* 4H-CSi, complex formed by H in an interstitial position and a vanadium-on-Si substitution, polytype: 4H, charge: +1, symmetry: C1 (almost Cs): DFT (r2SCAN) H–C bond length at the defect 1.095 Å, net μ_spin 1 μB